Computed values

With DFT (r2SCAN), we obtain for a freestanding sheet of chromium telluride (CrTe2) (uniaxially strained by +1.6% along a shortest lattice vector) a vacuum work function of 5.47 eV.

With DFT (PBE), we obtain for a freestanding sheet of Hf1 S2 Se2 Ti1 (+1% in-plane biaxial strain) a vacuum work function of 5.52 eV.

With rev-vdW-DF2, we obtain for a freestanding sheet of Ge1 Sc2 Se1 Te3 (+1% in-plane biaxial strain) (remark: doubtful) a vacuum work function of 4.87 eV.

Calculations on a freestanding sheet of S2 Se2 Sn1 W1 with hybrid DFT (HSE06) (remark: doubtful: this k-mesh is coarse for a metal) yield a vacuum work function of 5.45 eV.

Calculations on a freestanding sheet of Nb1 S1 Se1 with DFT (LDA) (remark: doubtful) yield a vacuum work function of 6.04 eV.

Calculations on a freestanding sheet of Nb1 S2 Se2 Ta1 with DFT (PBE) yield a vacuum work function of 5.72 eV.

With DFT (r2SCAN), we obtain for a freestanding sheet of S1 Se1 Ti1 (uniaxial strain of +1.5% in the sheet plane, transverse to the shortest primitive vector) a vacuum work function of 5.50 eV.

With DFT (PBE), we obtain for a freestanding sheet of tantalum sulfide (TaS2) (-2.4% in-plane biaxial strain) a vacuum work function of 5.93 eV.

Calculations on a sheet of VSnSe4 (+2% uniaxial strain along a shortest lattice vector, other dimensions held) with DFT (PBE) yield a vacuum work function of 5.44 eV.

Calculations on a freestanding sheet of hafnium zirconium tin telluride (HfZrSn2Te8) (+0.75% in-plane biaxial strain) with DFT (LDA) yield a vacuum work function of 5.37 eV.

Calculations on a freestanding sheet of S2 Se2 V1 W1 with PBE+rVV10L yield a vacuum work function of 5.53 eV.

With DFT (PBEsol), we obtain for a freestanding sheet of molybdenum rhenium sulfide (MoReS4) (+0.8% in-plane biaxial strain) a vacuum work function of 4.51 eV.